Simulation summary

SnCO4(100) slab in I-4, d_slab = 9.7 Å
functional: DFT-PBE
mean distance to the closest neighbouring atom: 1.505 Å
geometric slab thickness excluding atomic radii: 8.941 Å
shortest interatomic distance d_min: 1.282 Å

NbWS2Se2 in Cm, freestanding sheet, 2-layer-thick film
functional: PBE+D3(BJ)
mean distance to the closest neighbouring atom: 2.462 Å
geometric thickness (center to center of the outermost atoms): 9.383 Å
average spacing between adjacent layers: 6.090 Å

Mo in Im-3m, (110) surface, 19.8 Å film
functional: DFT (LDA)
mean distance to the closest neighbouring atom: 2.659 Å
geometric slab thickness excluding atomic radii: 17.45 Å
shortest interatomic distance d_min: 2.615 Å

B2 AlNi in Pm-3m, (110) surface, 16.4 Å film
functional: DFT-PBE
mean distance to the closest neighbouring atom: 2.479 Å
geometric slab thickness excluding atomic radii: 14.48 Å
shortest interatomic distance d_min: 2.420 Å